Computed values

WC-type MoN (space group P-6m2), Sc substituting for Mo, 5.56% Sc by MS-B86bl -> mean density of states in a window of roughly ±0.4 eV centred on EF 0.516 states/eV per atom
V₂AlC MAX phase, Cu_{Al}, 25% Cu doping by DFT-PBEsol -> mean density of states in a window of roughly ±0.4 eV centred on EF 0.566 states/eV per atom
In₂Ga₂SSe₃ (space group P3m1), V_{Ga}[0] (site 1 of 2), cell size N_atoms = 32 by r²SCAN+D3(BJ) -> mean outward displacement of first-shell atoms from the defect site -0.035 Å, maximum atomic displacement in the host lattice 0.576 Å
CaIr₂O₆(101̄1) surface (space group P3̄1m), 6.6 Å slab by DFT (r2SCAN) (remark: doubtful) -> calculated band-gap energy 0.25 eV
YSc₂O₄ (space group Cmcm), V_{O}[0] (next to 4 Sc), 42-atom cell, chemical potentials of the pure elements by r²SCAN+D3(BJ)-ATM (remark: doubtful: it includes the strain energy of another functional's geometry) -> defect formation energy 6.77 eV
Mg₆La₂Ge₃(101̄0) surface (space group P6̄2m), 21.3 Å slab by DFT-PBEsol -> surface energy 1.01 J m-2
MgCdZn₂Te₄(112̄0) surface (space group R3m), 4.4 Å slab by hybrid DFT (HSE06) -> electron affinity χ 2.87 eV
KAu3Sn3 (space group Pmmn), (100) surface, 11.6 Å film by hybrid DFT (HSE06) (remark: doubtful: it includes the strain energy of another functional's geometry) -> surface energy 0.46 J m-2
MgSn3Zn2O6 (space group Cm), neutral Zn vacancy (site 2 of 2), 24-atom cell by r²SCAN+D3(BJ) -> mean outward displacement of first-shell atoms from the defect site 0.313 Å, maximum atomic displacement in the host lattice 1.077 Å
Ta₂RuNiSi₂ (space group R3m), Siᵢ[0], cell size N_atoms = 24 by hybrid DFT (HSE06) (remark: doubtful: a label or description may not fit the structure that was computed) -> calculated highest occupied to lowest unoccupied eigenvalue gap 0.049 eV
RuCuGa₂ (space group P4/mmm) by SevenNet-l3i5 (machine-learned potential) (remark: doubtful: it relaxed to a cell whose proportions differ from the given one's by over 8%) -> bulk modulus B 109 GPa
PtSTe (space group P2₁/m), V_{Pt}[0], cell size N_atoms = 24 by DFT-PBEsol -> mean outward displacement of first-shell atoms from the defect site 0.066 Å, maximum atomic displacement in the host lattice 0.337 Å
chalcopyrite AgAlS₂, V_{Al}[0], 40-atom cell, chemical potentials of the pure elements by TM (remark: doubtful: it includes the strain energy of another functional's geometry) -> defect formation energy 5.66 eV
ZrCuGaSe3 (space group Cmcm), (010) surface, 13.4 Å film by hybrid DFT (HSE06) -> calculated band-gap energy 1.08 eV
K₄NaLiB₂P₄ (space group Cm) by DFT (r2SCAN) -> bulk modulus B 23 GPa
ScPdIn₂ (space group Cmcm) by MACE-MPA-0 (machine-learned potential) -> atomic volume 20.9 A^3/atom
TiCoSi (space group P6̄2m), Nb_{Ti}, site fraction 1/9 by BLYP (remark: doubtful: the average over energy may be far from the value at the Fermi level itself, and can even change the other way) -> mean density of states in a window of roughly ±0.4 eV centred on EF 0.740 states/eV per atom
Pt4NiCu4, (001) film, about 7 Å thick (on the ordered crystal's own axes), with Au for the outermost Cu by DFT (r2SCAN) -> workfunction 5.41 eV
Ca₂IrNi₄Sb₃ (space group C222), As_{Sb} (4-fold site), site fraction 1/9 by r²SCAN+SOC (remark: doubtful: it includes the strain energy of another functional's geometry) -> ΔE_sub -0.19 eV
SrCu₂O₂ (space group I4₁/amd), Se_{O}, site fraction 1/20 by DFT (LDA) (remark: doubtful: it includes the strain energy of another functional's geometry) -> ΔE_sub 3.16 eV
Ba3CaIr2O9 (space group P-3m1) by DFT (r2SCAN) -> mean density of states in a window of roughly ±0.4 eV centred on EF 0.258 states/eV per atom, DOS spin polarization near EF -53.78 %, maximum site-projected spin moment 0.942 Bohr magnetons
Cr12Pd3Rh (space group Fm-3) by revTPSS -> mean density of states in a window of roughly ±0.4 eV centred on EF 1.306 states/eV per atom
Sc₃RhGaAl₂Ge₂ (space group Amm2) by LAK -> calculated band-gap energy 0.00 eV
TiCoSi₄(112̄0) surface (space group R3̄m), 7.2 Å slab by SCAN+rVV10 -> mean density of states in a window of roughly ±0.2 eV centred on EF 0.607 states/eV per atom
Zr4CrZn3 (space group P4/mmm) by DFT (r2SCAN) (remark: without LO-TO splitting) -> highest optical phonon frequency at Γ 225 cm-1
Ca₅Ag₃ (space group Fmmm), Agᵢ[0], cell size N_atoms = 32 by r²SCAN+D3(BJ) -> mean density of states in a window of roughly ±0.4 eV centred on EF 0.628 states/eV per atom
Nb₇S₁₂ (space group C2/m), 2D sheet, thickness of 2 layers by r²SCAN+D3(BJ) -> cleavage energy 0.51 J m-2
Hf4SSe6Te (space group P3m1), neutral Se vacancy (site 5 of 6), 36-atom cell by r²SCAN+D3(BJ) -> mean density of states in a window of roughly ±0.4 eV centred on EF 0.318 states/eV per atom
Nb₄O₅ (space group P4₂/nmc), Ti_{Nb}, site fraction 1/16 by DFT-PBEsol -> mean density of states in a window of roughly ±0.4 eV centred on EF 0.359 states/eV per atom
Ru₄Si₃Ge₃ (space group C222) by hybrid DFT (HSE06) -> calculated band-gap energy 0.84 eV
pyrite-type PdN₂, Sc_{Pd}, site fraction 1/8 by MACE-MPA-0 (machine-learned potential) -> ΔE_sub -3.77 eV
ThAsS (space group P4/nmm) by MACE-MPA-0 (machine-learned potential) -> atomic volume 22.4 A^3/atom